Computed values

crystal, space group, functional, WF [eV]
hexagonal yttrium zirconium bismuth selenide Y2ZrBi2Se (10-16), "P63/mmc, No. 194", r2SCAN, 3.44